LaAsS (1 0 0) surface (Pnma) | r2SCAN+rVV10 | ionization energy 5.29 eV
double perovskite Sr₂CrOsO₆ (011̄8) surface (R3̄) | r2SCAN+U | ionization energy 4.44 eV